formula  symmetry  functional  remark  computed band gap [eV]
Sc₁₂MgFe₆  Im-3  r²SCAN  -  0.00
HfZrO4  I41md  HSE  -  5.93
TaFeRuAl  F-43m  r²SCAN  -  0.49
Ba2CoRuO6  Cm  HSE  -  1.63
Sr₆CaSn₃N₂  Cmmm  HSE  -  0.00
Tm₄(Te₄O₁₀)(SO₄)₄  P-1  r²SCAN  4f levels left out  4.28
Mg₃MnTe₄  P-4m2  HSE  -  3.34
K2Ni3S4  Fddd  HSE  -  2.20
BaPt₂GeSi  P4/nmm  HSE  -  0.00
BaPaTaO6  P-31c  r²SCAN  -  3.85
YZnInTe3  Cmcm  HSE  -  1.43
TlFe₂S₂  Cmcm  r²SCAN  -  0.26
Sr₂H₃B₅O₁₁  C2  HSE  -  7.38
Ti2FeIrSb2  R3m  r²SCAN  -  0.00
GeVO₄  I4₁md  GW (G₀W₀@r²SCAN)  -  1.71
BaIn₄Bi₂  P4₂/mnm  HSE  -  0.00
LaSiF  Cmcm  HSE  -  0.00
Hf5ZrN6  C2/m  HSE  -  0.00
Na₂Cu₃Ge₄O₁₂  P-1  r²SCAN  -  1.50
SiTe2  P21/c  HSE  -  1.35
Ba₂Rh₂Ge  C2/c  r²SCAN  -  0.00
PbTc(PO₄)₂  C2/m  HSE  -  3.29
C₂H₁₂BI₃N₂  P2₁/m  HSE  -  1.78
Ag₂GaAl  C2/c  r²SCAN  -  0.00